Formula  Symmetry  Case  Method  Remark  Energy of formation [eV/atom]
CdPb4S5  I4/m  -  r²SCAN+rVV10  -  -0.73
SnAsSe3  R3m  2D sheet, 1-layer-thick film  PET-OMat-S (machine-learned potential)  doubtful: it includes the strain energy of another functional's geometry  -0.22
Mo4Bi3YN12  C2  -  WC  doubtful: it includes the strain energy of another functional's geometry  -0.21
CuAsO4  C2/c  -  hybrid DFT (HSE06)  -  -0.84
KAuI4  P21/c  -  vdW-DF-cx  doubtful: it includes the strain energy of another functional's geometry  -0.88
Ga2MoTi3  Cmmm  -  SG4  doubtful: it includes the strain energy of another functional's geometry  -0.49
UAsS  P4/nmm  -  TM  doubtful: it includes the strain energy of another functional's geometry  -1.22
CaO3  Aea2  -  r²SCAN+D4  doubtful: it includes the strain energy of another functional's geometry  -1.61